1. wurtzite ZnO(0001) hydroxylated with 5.6 bridging OH per nm², after adsorption of 3.7 HCl per nm², 1.08 nm² surface cell: r2SCAN+rVV10 (remark: a rebuilt layer, which a real surface needn't reach; the polar slab has an unscreened field) vacuum-level shift ΔE<sub>vac</sub> from the unmodified surface, with the slab-interior potential as reference 2.34 eV
2. O interstitial at the asymmetric Σ75 (3 -4 0)/(2 -11 10) grain boundary in fcc Cu (misorientation 52.2°), ML-potential energy ranking 3 of 96 (1 = lowest energy), solute loading 1.04 atoms per nm²: r2SCAN (remark: may depend on the cell's size) shortest oxygen-copper distance 1.97 Å, Q<sub>Bader</sub> of solute O -1.11 e, Voronoi volume of the oxygen solute atom 9.6 Å³
3. amorphous In-Ga-Zn oxide (In:Ga:Zn = 1:3:6), O atom (bonded to 2 In and 2 Zn; 3.93 Å from the defect) at an O vacancy holding two H (charge +2; as one H on metal and a hydroxyl; the missing O was bonded to 1 In, 1 Ga and 2 Zn; nearest metals Ga at 1.9 Å, Zn at 2.0 Å, Zn at 2.2 Å, In at 3.1 Å and Ga at 3.5 Å): HSE06 on r2SCAN geometries (remark: such values missed their lab check; a learned potential made the glass; the sign means little, as η is near 1) electric quadrupole coupling constant C_Q of the O-17 nucleus -1.49 MHz
4. amorphous Si<sub>44</sub>N<sub>62</sub>H<sub>26</sub> (a model of SiN:H at 20 at.% H concentration), one NH3 molecule, bottleneck aperture in one simulation box, ringed by 9 Si and 9 N atoms, centered 1.7 Å from the closest atom of the empty glass, 1.66 Å N-to-H closest contact: r2SCAN on r2SCAN+rVV10 geometries (remark: not checked against measurements; the glass is a bond-switching model; for the intact gas, which may also react with the glass) permeation barrier (highest point on the lowest-barrier path through the glass, relative to the free gas) 1.19 eV, E<sub>TS</sub> − E<sub>min</sub> for diffusion (TS: highest point of the easiest path through the glass, min: lowest-energy site) 1.71 eV
5. adjacent top–bottom S vacancy pair in free-standing monolayer 1T-PtS<sub>2</sub>: HSE06 (remark: may be a broken-symmetry spin state; such sites, shapes and spins missed their lab check) net magnetic moment from spin at q = 0 0.0 μB
6. monoclinic (P21/c) ZrO2 with In on 3.12% of the cation sites and Ta on 3.12% of the cation sites, stress-free, one quasi-random Zr30InTaO64 cell: r2SCAN+rVV10 mean Z* of In 3.71 e, mean Z* of Zr 5.30 e, mean Z* of Ta 6.29 e, mean Z* of O -2.64 e
7. the aqueous cleavage of the Si-O bond of Si(OH)3-OCH3 (a cluster model of deposited SiO2) by HF, 3 further explicit waters, etchant at 1 mol/L, an alternative to the lowest path found, associative path: PBE0-D3(BJ)/SMD//B3LYP-D4 (remark: this method missed its lab check) largest free energy barrier at 25 °C measured from the reactants or any preceding minimum 79.1 kJ/mol
8. substrate-free HfO<sub>2</sub> film 6 cation layers thick, cut parallel to the (001) plane of the monoclinic P21/c crystal, after adsorption of 1 HCl per 26 Å² on each of the two surfaces: r2SCAN+rVV10 (remark: not checked against measurements) layer-averaged bond length for cation layer 1 (layer 1 outermost, both faces averaged) 2.104 Å, layer-averaged bond length for cation layer 2 (layer 1 outermost, both faces averaged) 2.124 Å, layer-averaged bond length for cation layer 3 (layer 1 outermost, both faces averaged) 2.125 Å